DFT results

With r2SCAN meta-GGA, we obtain for Ir3CuSn4 (I-42m) an energy of formation of 0.45 eV per atom.

With r²SCAN+U, we obtain for F₆MnPt (Fm-3m) an energy of formation of -2.10 eV per atom.

With DFT (PBE), we obtain for AuCd-type MoPt an energy of formation of -0.33 eV per atom.

With r²SCAN+rVV10, we obtain for Fe₃Te (Immm) an energy of formation of 0.01 eV per atom.

With r²SCAN+U, we obtain for CrF₆LiMg (P4₂nm) an energy of formation of -3.37 eV per atom.

Calculations on KCrCl3 (Ibam) with r²SCAN+U yield an energy of formation of -1.71 eV per atom. As measured, KCrCl3 (phase not stated) has a formation enthalpy of -203.7 kcal/mol.

With r²SCAN+D4, we obtain for Br₂GaGeI₃ (P-1) (non-spin-polarized) an energy of formation of -0.57 eV per atom.

Calculations on ordered Mg₂Cd₀.₅Zn₀.₅N₂ (R-3m) with r2SCAN meta-GGA yield an energy of formation of -0.56 eV per atom.